When the Fe–S complex (Fe(Ga)–S(O)) in beta-Ga2O3 (charge 0, spin 5/2, on the O site with 3 Ga at a mean 1.91 Å and the Ga site with 6 O at a mean 2.00 Å, about C1 symmetry, nucleus: Ga with 4 O at 1.83 to 1.86 Å, 3.35 Å from the atom with the most spin) is calculated with PBEsol on HSE06 geometries, the quadrupole coupling eQVzz/h of ⁶⁹Ga is -14.3 MHz and the net spin on the atom (in its Voronoi cell) is 0.010 electrons. When the reaction Ir(acac)* → Ir* + acac* on Ir(100) (acac: acetylacetonate) is calculated with RPBE//rev-vdW-DF2 (remark: no saddle was found on the path), the energy of the proposed path's top above the adsorbed reactant is 0.65 eV. We ran HSE06 hybrid DFT on an Au atom occupying a Zr lattice site (Au(Zr)) in m-ZrO2 (spin-polarized, total moment 1 μB at charge state -2 and 0 μB at charge state -3, not the lowest-energy structure but a metastable one at charge state -3) and found that its transition level above valence band (-2/-3) is 3.64 eV and its transition level below conduction band (-2/-3) is 1.65 eV. When Cu(CF3C(O)CC(CF3)O)(hfac) adsorbed on Al/Cu-terminated θ-CuAl2(101) (hfac: hexafluoroacetylacetonate) is calculated with rev-vdW-DF2 (remark: the surface itself rearranges), the longest Cu-O bond length within the adsorbate is 2.19 Å and the longest C-F bond length within the adsorbate is 1.37 Å. When a single F adatom on a free-standing WSe2 (2H) monolayer at 2% biaxial compression is calculated with HSE06 hybrid DFT (remark: such sites, shapes and spins missed their lab check), the height of the F atom above the sheet's outer atomic plane (charge 0) is 1.78 Å, the Bader charge of the F atom (charge 0) is -0.60 e, the net spin moment (charge -1) is 0.0 μB, the distance from the F atom to its nearest neighbour, Se (charge -1) is 2.54 Å, the height of the F atom above the sheet's outer atomic plane (charge -1) is 1.75 Å and the Bader charge of the F atom (charge -1) is -0.80 e. We ran r²SCAN+rVV10 on the reaction O-H* + WF6 → O-WF5* + HF (first ligand exchange) on GaN(0001), with OH on three in four of the top Ga atoms and H2O on the rest (1.05 nm² cell) (remark: not checked against measurements; other bonds change too; the polar slab has an unscreened field) and found that its adsorption energy before reaction (negative if bound) is -1.71 eV, its reaction energy (from the separated reactants to the separated products) is -0.72 eV, its reaction energy (from the separated reactants to the adsorbed products, before desorption) is -1.30 eV and its desorption energy of the gaseous product is 0.57 eV. When the surface reaction MoI2* + H* → MoI* + HI* on an Mo/Si-terminated tetragonal MoSi2(110) slab is calculated with rev-vdW-DF2 (remark: this method puts whole depositions too far uphill), the reaction energy (each species adsorbed separately) is 1.85 eV. When adsorbed N2O on Ru(0001) bearing 2.9 preadsorbed trimethylenemethane (tmm) units per nm² (1.02 nm² cell, tmm: trimethylenemethane) is calculated with RPBE//rev-vdW-DF2 (remark: the same calculation in rev-vdW-DF2 missed its lab check on clean surfaces; an adsorbed state may be short-lived), the change in adsorption energy from the clean surface (positive if weaker) is 0.69 eV. When N-adsorbed NiSi(010) (10.6 atoms/nm² on the bare surface, Pnma setting with b shortest) (1.13 nm² surface cell) is calculated with r²SCAN+rVV10 (remark: a rebuilt layer, which a real surface needn't reach; from a provisional projection; the starting surface has a lower form), the mean ICOHP of the intact back bonds to Ni before the modification (lifted surface Si bonded to 2 N of the added atoms) is -1.90 eV and the mean ICOHP of the intact back bonds to Ni after the modification (lifted surface Si bonded to 2 N of the added atoms) is -2.16 eV. When Cr at the Rh/TiN coincidence phase boundary with (111) planes facing each other and Ti-terminated TiN (one impurity atom per 1.00 nm², near-coincidence match of 16:13 surface cells, in-plane rotation 13.9°, misfit accommodated by straining TiN -0.4% and -0.4%) is calculated with DFT (PBEsol) (remark: not checked against measurements; an idealized interface, with no sites tried inside the TiN), the segregation energy from a substitutional site in bulk Rh (negative if bound) (most stable site) is 0.17 eV. We ran CCSD(T)//ωB97X-D3(BJ) on the gas-phase ion-pair formation e⁻ + Co(CO)(NO)(N2) → Co(NO)(N2)⁻ + CO⁺ + e⁻ (remark: not checked against measurements; some of this molecule's thresholds have a large triples correction) and found that its thermochemical threshold energy at 0 K is 14.34 eV. When InP (F-43m) with 6.25% of the In atoms replaced by B (1.2×10²¹ cm⁻³) (periodically repeated neutral dopants, r2SCAN+rVV10 lattice constants of the pristine host, site symmetry -43m) is calculated with r2SCAN meta-GGA (remark: not checked against measurements), the mean nearest-neighbor distance of B is 2.098 Å, the displacement of B from the lattice site is 0.00 Å and the mean nearest-neighbor distance of the replaced atom in the undoped host is 2.549 Å. When the Al–H complex (Al(Y)–H(i)) in cubic Y2O3 (Ia-3, #206) (charge 0, spin 1/2, on the Y site with 6 O at a mean 2.28 Å, about C1 symmetry, nucleus: O with 4 Y at 2.27 to 2.28 Å and 1 H at 2.59 Å, 2.59 Å from the atom with the most spin) is calculated with PBEsol on HSE06 geometries (remark: this charge is never the stable one), the isotropic ¹⁷O hyperfine coupling a is -10.2 MHz, the axial ¹⁷O hyperfine coupling b (A∥ = a + 2b) is -7.27 MHz, the quadrupole coupling eQVzz/h of ¹⁷O is -0.88 MHz and the net spin on the atom (in its Voronoi cell) is 0.046 electrons. We ran HSE06 hybrid DFT on the C–Zr complex (C(O)–Zr(Hf)) in m-HfO2 (charge -1, spin 1/2, on the O site with 4 Hf at a mean 2.20 Å, about C1 symmetry, nucleus: Zr with 6 O at 2.06 to 2.30 Å and 1 C at 2.18 Å, part of the defect, 2.18 Å from the atom with the most spin) (remark: this charge is never the stable one; the isotropic part is numerically unsure by about 3 MHz; the isotropic part lacks core polarization) and found that its principal ⁹¹Zr hyperfine value (smallest in size) is -34.3 MHz, its principal ⁹¹Zr hyperfine value (middle in size) is -37.4 MHz and its principal ⁹¹Zr hyperfine value (largest in size) is -61.1 MHz. We ran ωB97X-D3(BJ) on gaseous Sn(NH2)Cl and found that its dipole moment is 3.19 D. We ran r²SCAN ΔSCF on r²SCAN+rVV10 geometries on a surface Al atom (bonded to 6 Al, and to F of the adsorbate; 0.4 Å above the adsorbate-free surface's top heavy atom) beside intact adsorbed WF6 on bare Al(111) (coverage 0.91 per nm²) (remark: its lab check passed, but had no case like this; partly dissociated, with a bond stretched by over 18%; at best metastable, as a reacted form is lower) and found that its core-level Al 2p3/2 binding energy (from the Fermi level, calibrated to one measured line) is 73.22 eV, its core-level Al 2p3/2 binding-energy shift (relative to the substrate's own line) is 0.57 eV, its initial-state part of the Al 2p3/2 shift (relative to the substrate's own line) is 0.44 eV and its final-state (screening) part of the Al 2p3/2 shift (relative to the substrate's own line) is 0.13 eV. When CH3CH(CH3)OH(ads) on Rh(111) with an initial acetylacetonate coverage of 1.9 per nm² (1.57 nm² cell, acac: acetylacetonate) is calculated with RPBE//rev-vdW-DF2 (remark: the same calculation in rev-vdW-DF2 missed its lab check on clean surfaces; the clean surface's cell may differ in width), the change in adsorption energy from the clean surface (positive if weaker) is 0.22 eV. We ran CCSD(T)//ωB97X-D3(BJ) on the dissociation of gaseous Co(CO)2(NO)(NH3) into Co(CO)2(NO) and NH3 (remark: not checked against measurements; some of this molecule's thresholds have a large triples correction) and found that its bond dissociation energy at 0 K is 1.15 eV. We ran optB86b-vdW on r²SCAN geometries on dissolved V in ZrSi2 (Cmcm) (rich limits set by the pure elements or spontaneous vacancies, ignoring other compounds) (remark: the same calculation in r2SCAN missed its lab check; this route is in doubt) and found that its equilibrium activation energy of diffusion by Zr vacancies, from its most stable site (Zr-rich) is 9.34 eV and its equilibrium activation energy of diffusion by Zr vacancies, from its most stable site (Si-rich) is 5.65 eV. We ran r2SCAN meta-GGA on an O atom (bonded to 2 In, 1 Ga and 1 Zn at 1.85 to 2.50 Å) in amorphous mixed oxide of indium, gallium and zinc in the atomic proportions 2:1:3 (quenched, defect-free, sample ID 4) (remark: such values missed their lab check; a learned potential made the glass; the sign means little, as η is near 1) and found that its quadrupole coupling C_Q of ¹⁷O is 3.88 MHz and its field-gradient asymmetry η is 0.98. We ran r²SCAN on HSE06 geometries on Mg on Si's site next to interstitial Li in α-quartz SiO2 (P3221) (charge 0, spin 1/2, about C1 symmetry, nucleus: O with 1 Si at 1.67 Å and 1 Mg at 1.99 Å, with the most spin) (remark: in a test radical the isotropic part was over 25% off the all-electron value) and found that its isotropic ¹⁷O hyperfine coupling a is -84.5 MHz and its axial ¹⁷O hyperfine coupling b (A∥ = a + 2b) is -115 MHz. We ran HSE06 ΔSCF on r²SCAN geometries on the La–O complex (La(Al)–O(i)) in α-Al2O3 (R-3c, #167) (charge 0, atom: O with 1 O at 1.44 Å, 1 Al at 1.73 Å and 1 La at 2.37 Å, part of the defect) (remark: such values missed their lab check) and found that its core-level O 1s binding-energy shift (relative to the perfect crystal) is 0.96 eV. We ran HSE06 hybrid DFT on Pd on C's site in C (Fd-3m) (charge 0, spin 1, about C3v symmetry, nucleus: C with 4 C at 1.54 to 1.56 Å, 2.95 Å from the atom with the most spin, mean of 3 alike) and found that its principal ¹³C hyperfine value (smallest in size) is 6.50 MHz, its principal ¹³C hyperfine value (middle in size) is 8.20 MHz, its principal ¹³C hyperfine value (largest in size) is 8.22 MHz and its core-polarization part of the isotropic ¹³C hyperfine coupling is -1.02 MHz. We ran HISS on an N vacancy decorated with 2 H atoms in the interfacial region of Si3N4 on the polar faces of GaN (5.1 Å into amorphous Si3N4 from interface 1 (Ga face, (0001), of GaN)) (remark: one site in one model; the passivant doesn't stay bonded at the defect; includes a wider rearrangement of the stack; the same calculation in HSE06 missed its lab check) and found that its transition level above valence band of GaN (+3/+2) is 1.68 eV and its transition level above valence band of GaN (+2/+1) is 2.29 eV.